Computed values

| Formula | Symmetry | Case | Functional | Remark | Result |
|---|---|---|---|---|---|
| TiO2(100) (P4_2/mnm) with a hexagonal NbN(10-10) overlayer | - | - | r²SCAN+rVV10 with HSE06 band edges | this method failed a lab check: a barrier's change between two metals on one substrate | ΦBn 1.29 eV; ΦBp 2.08 eV |
| TlSe (thallium monoselenide) | Fm-3m | (3 1 1) slab | r²SCAN+rVV10 | - | specific surface energy 0.4 J/m2 |
| hexagonal MoSe2(0001) covered by trigonal SnS2(0001) | - | - | r²SCAN+rVV10 | - | ideal work of separation 0.261 J/m2; minimum interfacial distance 3.51 Å; dipole-induced potential shift at the interface 0.289 eV |
| Ni4Be2Zn | I4mm | - | DFT-PBEsol | - | rigidity modulus 97 GPa; modulus of elasticity in tension 249 GPa |
| interface of InAs with In0.25Al0.75As0.1875Sb0.8125 on a (001) InAs substrate | - | - | HSE06 + spin-orbit coupling | - | conduction-band offset (In0.25Al0.75As0.1875Sb0.8125 minus InAs) 1.36 eV; valence-band offset (InAs minus In0.25Al0.75As0.1875Sb0.8125) -0.284 eV; computed energy gap of InAs 0.300 eV; computed energy gap of In0.25Al0.75As0.1875Sb0.8125 1.38 eV |
| Fm-3m BaS(100) on R-3 Y6WO12(11-20) | - | - | r²SCAN+rVV10 with HSE06 band edges | - | valence-band offset (BaS minus Y6WO12) 1.02 eV; conduction-band offset (BaS minus Y6WO12) -0.327 eV |
| γ′-Cu3Al(100) covered by tetragonal CrO2(101) | - | - | r²SCAN+rVV10 | - | ideal work of separation 2.88 J/m2; minimum interfacial distance 1.81 Å; Φ(CrO2) − Φ(Cu3Al) 0.988 eV |
| cubic BaF2(110)/cubic ZnGa2O4(110) interface | - | - | r²SCAN+rVV10 with HSE06 band edges | - | valence-band offset (BaF2 minus ZnGa2O4) -1.68 eV; conduction-band offset (BaF2 minus ZnGa2O4) 2.74 eV |
| trigonal MgCl2(0001)/monoclinic As2Te3(001) interface, lattice match 2 | - | - | r²SCAN+rVV10 with HSE06 band edges | - | valence-band offset (MgCl2 minus As2Te3) -4.12 eV; conduction-band offset (MgCl2 minus As2Te3) 2.22 eV |
| rhombohedral CaPtF6(01-12) covered by cubic K2SiF6(111) | - | - | r²SCAN+rVV10 | - | ideal work of separation 0.325 J/m2; minimum interfacial distance 2.40 Å; dipole-induced potential shift at the interface -0.829 eV |
| a-Si0.8B0.2O1.9/GaN gate stack | - | - | DFT (r2SCAN) | a learned potential made the glass | insulator mass density ρ 2.18 g/cm³; ε∞ of the gate dielectric 2.14 |
| orthorhombic CuSbS2(001) covered by β-PbF2(111) | - | - | r²SCAN+rVV10 | - | ideal work of separation 0.500 J/m2; minimum interfacial distance 2.01 Å; dipole-induced potential shift at the interface -0.256 eV |
| hexagonal ZnO(10-10)/orthorhombic TcP3(100) interface | - | - | r²SCAN+rVV10 with HSE06 band edges | - | valence-band offset (ZnO minus TcP3) -1.98 eV; conduction-band offset (ZnO minus TcP3) -0.406 eV |
| Fd-3m YNi2(100) on Pmc21 AlGaN2(010) [wurtzite (10-10)] | - | - | r²SCAN+rVV10 with HSE06 band edges | this method failed a lab check: a barrier's change between two metals on one substrate | ΦBn 1.80 eV; ΦBp 2.59 eV |
| Sb3Al gate electrode on a-Al2O3 | - | - | DFT (r2SCAN) | a learned potential made the glass; this method failed a lab check: effective work function on HfO₂ | effective work function (EWF) 4.30 eV |
| In0.375Ga0.625As0.875Sb0.125/In0.0625Al0.625Ga0.3125As0.4375Sb0.5625 on InP(001) | - | - | HSE06 + spin-orbit coupling | - | conduction-band offset (In0.0625Al0.625Ga0.3125As0.4375Sb0.5625 minus In0.375Ga0.625As0.875Sb0.125) 0.961 eV; valence-band offset (In0.375Ga0.625As0.875Sb0.125 minus In0.0625Al0.625Ga0.3125As0.4375Sb0.5625) -0.0163 eV; computed energy gap of In0.375Ga0.625As0.875Sb0.125 0.502 eV; computed energy gap of In0.0625Al0.625Ga0.3125As0.4375Sb0.5625 1.45 eV |